DFT results

Calculations on LiMg2Al2PTe4 (space group C2) with r2SCAN yield a volume of 29.1 Å³ per atom.
With r2SCAN+D4, we obtain for V(NH3)O2F (space group Pc) a volume of 8.8 Å³ per atom.
Calculations on triclinic GeNb6O16 (space group P-1, no. 2) with r2SCAN yield a volume of 12.3 Å³ per atom.
With r2SCAN, we obtain for tetragonal TiBa4O6 (space group I4/mmm, no. 139) a volume of 17.5 Å³ per atom.